Calculated properties

We ran r2SCAN+rVV10 on MoNbS2Se2 (P-6m2) (remark: doubtful) and found that its N(E) within ~0.4 eV of EF is 0.408 states/eV per atom.